Simulation summary

## beta-Si3N4 (space group P63/m), vacancy of N next to interstitial H, charge -1, spin 1/2, on the N site with 3 Si at a mean 1.74 Å, about C1 symmetry, nucleus: N with 3 Si at 1.71 to 1.77 Å, 3.91 Å from the atom with the most spin
r2SCAN on HSE06 geometries results
remark: this charge is never the stable one
e²Qq/h (¹⁴N): -2.46 MHz
integrated spin magnetization in the atom's Voronoi volume: 0.043 electrons